Computed values

Compound & Symmetry & System & Method & Remark & Result \\
\hline
beta-Si3N4 & - & tantalum substitutional on silicon (TaSi), net spin 1 μB at charge 0 and 0 μB at charge -1 & r2SCAN meta-GGA & the spin is unsure; a lower electronic state was found; such barriers missed their lab check, and real ones can be far lower & E_b,n (classical, CC diagram, q = 0 before capture) 0.05 eV; Marcus barrier height for electron trapping at the defect with charge 0 0.01 eV; Marcus activation energy for hole capture by the defect in charge state -1 1.54 eV \\
α-Al2O3 & R-3c, rhombohedral & phosphorus substitutional on aluminum (PAl), net spin 0 μB at charge +2 and 1 μB at charge +1 & HSE06 hybrid DFT & one charge is never the lowest (negative U); from an extrapolated curve; such barriers missed their lab check, and real ones can be far lower & E_b,n (classical, CC diagram, q = +2 before capture) 0.00 eV; Marcus barrier height for electron trapping at the defect with charge +2 0.00 eV; Marcus activation energy for hole capture by the defect in charge state +1 0.47 eV \\
monoclinic HfO2 & - & hafnium monovacancy (VHf), net spin 0 μB at charge 0 and 1 μB at charge -1 & r2SCAN meta-GGA & a lower electronic state was found; the carrier changes its orbital on the way; one vibration describes it poorly; the host also self-traps holes; such barriers missed their lab check, and real ones can be far lower & classical activation energy for hole capture at charge -1, from the CC diagram 0.10 eV \\
Si & - & defect pair of oxygen at an interstitial site and a silicon vacancy (O_i–V_Si), net spin 0 μB at charge 0 and 1 μB at charge -1 & r2SCAN meta-GGA & from an extrapolated curve; such barriers missed their lab check, and real ones can be far lower & E_b,n (classical, CC diagram, q = 0 before capture) 0.00 eV; classical activation energy for hole capture at charge -1, from the CC diagram 1.28 eV \\
Ga1 N1 & - & defect pair of a nitrogen monovacancy and a silicon substitutional on gallium (VN–SiGa), net spin 1 μB at charge +3 and 0 μB at charge +2, in a metastable form at charge +3 & HISS & one charge is never the lowest (negative U); the pair isn't bound at some charges; such barriers missed their lab check, and real ones can be far lower & E_b,n (classical, CC diagram, q = +3 before capture) 1.76 eV; Marcus barrier height for electron trapping at the defect with charge +3 1.56 eV; classical activation energy for hole capture at charge +2, from the CC diagram 0.05 eV; Marcus activation energy for hole capture by the defect in charge state +2 0.05 eV \\
4H-SiC & - & nitrogen at an interstitial site (N_i), net spin 1 μB at charge 0 and 0 μB at charge -1, in a metastable form at charge -1 & r2SCAN meta-GGA & such barriers missed their lab check, and real ones can be far lower & E_b,n (classical, CC diagram, q = 0 before capture) 0.01 eV; Marcus barrier height for electron trapping at the defect with charge 0 0.02 eV; Marcus activation energy for hole capture by the defect in charge state -1 0.41 eV \\
As1 Ga1 & - & ruthenium substitutional on gallium (RuGa), net spin 0 μB at charge +1 and 1 μB at charge 0 & DD-r²SCAN & from an extrapolated curve; such barriers missed their lab check, and real ones can be far lower & E_b,n (classical, CC diagram, q = +1 before capture) 0.48 eV \\
ordered Hf0.5Zr0.5O2 & Pc, monoclinic & zirconium monovacancy (VZr), net spin 0 μB at charge -2 and 1 μB at charge -3, in a metastable form at charge -2 & DD-r²SCAN & a lower electronic state was found; one charge is never the lowest (negative U); from an extrapolated curve; such barriers missed their lab check, and real ones can be far lower & E_b,n (classical, CC diagram, q = -2 before capture) 0.00 eV; Marcus barrier height for electron trapping at the defect with charge -2 0.07 eV \\
β-Ga2O3 & C2/m, monoclinic & lithium substitutional on gallium (LiGa), on the Ga site with 4 O neighbours at a mean 1.84 Å, net spin 2 μB at charge 0 and 1 μB at charge -1 & r2SCAN meta-GGA & the carrier changes its orbital on the way; the host also self-traps holes; from an extrapolated curve; such barriers missed their lab check, and real ones can be far lower & classical activation energy for hole capture at charge -1, from the CC diagram 0.00 eV; Marcus activation energy for hole capture by the defect in charge state -1 0.00 eV \\
C & Fd-3m, cubic & substitutional fluorine (FC), net spin 2 μB at charge -1 and 1 μB at charge -2 & HSE06 hybrid DFT & from an extrapolated curve; such barriers missed their lab check, and real ones can be far lower & E_b,n (classical, CC diagram, q = -1 before capture) 0.00 eV \\
CuAu-I ordered In0.5Ga0.5As & - & platinum substitutional on gallium (PtGa), net spin 1 μB at charge 0 and 0 μB at charge -1 & HSE06 hybrid DFT & from an extrapolated curve; such barriers missed their lab check, and real ones can be far lower & classical activation energy for hole capture at charge -1, from the CC diagram 0.19 eV \\
α-quartz SiO2 & P3221 & Pd on Si's site, net spin 0 μB at charge -2 and 1 μB at charge -3 & HISS & a lower electronic state was found; an unsure charge correction; one vibration describes it poorly; a lower state was found; such barriers missed their lab check, and real ones can be far lower & E_b,n (classical, CC diagram, q = -2 before capture) 0.50 eV; Marcus barrier height for electron trapping at the defect with charge -2 0.28 eV \\
Ga1 In1 O4 Zn1 & P2/m, monoclinic & antimony substitutional on gallium (SbGa), with its cations ordered, net spin 1 μB at charge +1 and 0 μB at charge 0 & HISS & one charge is never the lowest (negative U); such barriers missed their lab check, and real ones can be far lower & E_b,n (classical, CC diagram, q = +1 before capture) 0.02 eV; Marcus barrier height for electron trapping at the defect with charge +1 0.03 eV; classical activation energy for hole capture at charge 0, from the CC diagram 0.57 eV; Marcus activation energy for hole capture by the defect in charge state 0 0.60 eV \\
zinc-blende Si0.5Ge0.5 & F-43m, cubic & nickel substitutional on silicon (NiSi), an ordered alloy, net spin 2 μB at charge 0 and 1 μB at charge -1 & DD-r²SCAN & the same atoms are lower as another defect; the spin is unsure; the carrier changes its orbital on the way; from an extrapolated curve; such barriers missed their lab check, and real ones can be far lower & E_b,n (classical, CC diagram, q = 0 before capture) 0.26 eV; classical activation energy for hole capture at charge -1, from the CC diagram 0.18 eV \\
N2 O1 Si2 & Cmc2_1, orthorhombic & aluminum substitutional on silicon (AlSi), net spin 2 μB at charge +1 and 1 μB at charge 0 & HISS & such barriers missed their lab check, and real ones can be far lower & classical activation energy for hole capture at charge 0, from the CC diagram 0.10 eV \\
bixbyite In2O3 & Ia-3, cubic & oxygen divacancy (VO–VO), net spin 1 μB at charge +3 and 0 μB at charge +2, in a metastable form at charge +3 & HISS & one charge is never the lowest (negative U); the pair isn't bound at some charges; the host also self-traps holes; such barriers missed their lab check, and real ones can be far lower & classical activation energy for hole capture at charge +2, from the CC diagram 0.30 eV; Marcus activation energy for hole capture by the defect in charge state +2 0.37 eV \\
monoclinic ZrO2 & P2_1/c, monoclinic & tellurium substitutional on oxygen (TeO), on the O site with 3 Zr neighbours at a mean 2.09 Å, net spin 0 μB at charge +8 and 1 μB at charge +7 & HSE06 hybrid DFT & it has rearranged away from the named sites; one charge is never the lowest (negative U); an unsure charge correction; one vibration describes it poorly; such barriers missed their lab check, and real ones can be far lower & E_b,n (classical, CC diagram, q = +8 before capture) 1.20 eV; Marcus barrier height for electron trapping at the defect with charge +8 0.21 eV \\